Cu2ZnBr4 (P-42m, no. 111) | DFT-PBEsol | bulk modulus: 28 GPa
TaWSe2Te2 (P3m1, no. 156) | SCAN+rVV10 | near-Fermi-level density of states (DOS, window half-width ≈ 0.4 eV): 0.406 states/eV per atom